DFT results

| formula | space group | system | theory | remark | result |
|---|---|---|---|---|---|
| orthorhombic CuGeO3 | Pmma | Cr substituting for Ge, 1 in 6 | r²SCAN+rVV10 | not the ground state | unit-cell edge length a 8.171 Å; length of lattice vector b 2.946 Å; unit-cell edge length c 4.816 Å; average of the 4 shortest interatomic distances from the doping site 1.781 Å; change in average atomic volume -0.476 % |
| ScPd$_{2}$In$_{2}$ | P$\bar{3}$m1 | - | r²SCAN | - | unit-cell edge length a 4.587 Å; unit-cell edge length c 5.486 Å; calculated density 8.097 g/cm^3; nearest-neighbor distance averaged over all atoms 2.734 Å; minimum nearest-neighbour distance 2.724 Å |
| TaTe$_{2}$Br$_{2}$ | C2/m | I dopant on a Te site (4-fold site), 1 in 16 | r²SCAN+D3(BJ) | - | unit-cell edge length a 6.785 Å; length of lattice vector b 12.29 Å; unit-cell edge length c 7.518 Å; average of the 4 shortest interatomic distances from the doping site 2.982 Å; change in average atomic volume 0.524 % |
| PdCuZn$_{2}$ | Fm$\bar{3}$m | - | r²SCAN | - | unit-cell edge length a 5.971 Å |
| Hf$_{4}$ZrS$_{4}$Se$_{6}$ | Cm | - | r²SCAN+D3(BJ) | - | unit-cell edge length a 22.64 Å; length of lattice vector b 3.710 Å; unit-cell edge length c 8.930 Å; calculated density 6.426 g/cm^3; nearest-neighbor distance averaged over all atoms 2.589 Å; angle between the a and c axes of the conventional cell 104.2 ° |
| V$_{5}$Pd | C2/m | Pt dopant on a Pd site, 1 in 4 | r²SCAN | - | unit-cell edge length a 4.363 Å; length of lattice vector b 12.29 Å; unit-cell edge length c 3.007 Å; average of the 14 shortest interatomic distances from the doping site 2.788 Å; change in average atomic volume 0.037 % |
| LaHf$_{2}$Ir$_{2}$ | I4/mmm | Pt dopant on an Ir site, 10% Pt | r²SCAN | - | unit-cell edge length a 4.522 Å; unit-cell edge length c 10.99 Å; average of the 5 shortest interatomic distances from the doping site 2.692 Å; change in average atomic volume 0.258 % |
| Ti$_{4}$C$_{3}$O | R$\bar{3}$m | - | r²SCAN | - | unit-cell edge length a 3.067 Å; unit-cell edge length c 29.92 Å |